Formula; Case; Method; Remark; Result
Mo(110), with half a layer of O in threefold hollows (2×1); "C atom (bonded to H and 2 C; one of 5 alike) of intact adsorbed benzaldehyde, coverage 0.89 per nm²"; PBEsol ΔSCF on r²SCAN+rVV10 geometries; not checked against measurements; core-level C 1s binding-energy shift (relative to C bonded to H and 2 C in gaseous benzaldehyde, a mean over 5 such atoms, after adding the adsorbate-free surface's work function) -1.72 eV
bare (0001) face of beta-Si3N4; "C atom (bonded to 3 H and C; 2.0 Å above the adsorbate-free surface's top heavy atom; one of 2 alike) of intact adsorbed AlEt3, adsorbate coverage of 0.67 per nm²"; r²SCAN ΔSCF on r²SCAN+rVV10 geometries; "not checked against measurements; the surface is metastable, as it has a lower form; at best metastable, as a reacted form is lower"; "ΔBE(C 1s) vs. C bonded to 3 H and C in AlEt3(g) 0.53 eV; initial-state part of the C 1s binding-energy shift relative to C bonded to 3 H and C in gas-phase AlEt3 2.30 eV; core-hole screening (final-state) term of the C 1s shift relative to C bonded to 3 H and C in gaseous triethylaluminium -1.77 eV"
α-cristobalite SiO2(101) with 2.4 OSiMe3 and 2.4 OH per nm²; "C atom (in a molecule with no bond to the surface; bonded to 4 C) of intact adsorbed tBuCOOH, coverage 0.61 per nm²"; HSE06 ΔSCF on r²SCAN+rVV10 geometries; "not checked against measurements; one of several forms of this termination; at best metastable, as a reacted form is lower"; core-level C 1s binding-energy shift (relative to C bonded to 4 C in gaseous tBuCOOH) -0.76 eV
HfO2(001) (monoclinic, clean surface); "C atom (bonded to 2 H, C and Al; one of 2 alike) of intact adsorbed AlEt3, adsorbate coverage of 0.95 per nm²"; r²SCAN ΔSCF on r²SCAN+rVV10 geometries; "not checked against measurements; the surface is metastable, as it has a lower form; at best metastable, as a reacted form is lower"; "ΔBE(C 1s) vs. C bonded to 2 H, C and Al in AlEt3(g) -0.64 eV; initial-state contribution to the C 1s core-level shift relative to C bonded to 2 H, C and Al in gaseous AlEt3 0.34 eV; ΔE_FS, final-state C 1s shift relative to C with 2 H, C and Al neighbours in free triethylaluminium -0.98 eV"
4H-SiC; complex formed by a C vacancy and a Cl-on-C substitution, 4H polytype, charge +3, on the C site with 4 Si at 1.89 Å and the C site with 4 Si at 1.88 to 1.90 Å, atom: C with 4 Si at 1.82 to 1.91 Å, 3.1 Å from the defect; HSE06 ΔSCF on r²SCAN geometries; such values missed their lab check; "C 1s BE shift referenced to the same crystallographic site in the pristine host 1.46 eV; ΔE_B(C 1s) relative to the perfect-crystal C site average 1.43 eV"
Si(100)-(2×1) with one OH and one H coadsorbed on each dimer in a non-alternating arrangement along the row; "C atom (in a molecule with no bond to the surface; bonded to 2 H, N and C; one of 3 alike) of intact adsorbed NEt3, adsorbate coverage of 0.85 per nm²"; PBEsol ΔSCF on r²SCAN+rVV10 geometries; "not checked against measurements; the surface is metastable, as it has a lower form"; core-level C 1s binding-energy shift (relative to C bonded to 2 H, N and C in gaseous NEt3) -0.60 eV
hydroxylated monoclinic ZrO2(-111) surface (4.5 bridging OH/nm²); "C atom (bonded to 3 H and N; C-N 1.46 Å; one of 7 alike) of intact adsorbed Zr(NMe2)4, adsorbate coverage of 0.75 per nm²"; r²SCAN ΔSCF on r²SCAN+rVV10 geometries; "not checked against measurements; a bond of the surface opens"; "ΔBE C 1s vs. isolated Zr(NMe2)4 molecule (C bonded to 3 H and N, 8-atom average) -1.03 eV; initial-state part of the C 1s shift (relative to C bonded to 3 H and N in gaseous Zr(NMe2)4, a mean over 8 such atoms) 0.20 eV; final-state (screening) component of the C 1s core-level shift relative to C bonded to 3 H and one N neighbour in gaseous tetrakis(dimethylamido)zirconium, averaged over 8 such atoms -1.23 eV"